Simulation summary

| Formula | Space group | Case | Theory | Remark | ¹⁷⁷Hf Fermi contact hyperfine interaction [MHz] | ¹⁷⁷Hf dipolar HFC A_dip (A∥ = A_iso + 2A_dip) [MHz] |
|---|---|---|---|---|---|---|
| orthorhombic HfO2 | #29 | Mg–vacancy defect pair (Mg_Hf–Vac_O), charge -1, spin 1/2, on the O site with 3 Hf at a mean 2.10 Å, about C1 symmetry, nucleus: Hf with 6 O at 2.02 to 2.20 Å, with the most spin | DD-PBE0 on HSE06 geometries | hardly checked against measurements for such a metal; the electron may be partly the host's own; the orbital term is left out, and may be large; the isotropic part lacks core polarization | 166 | 9.86 |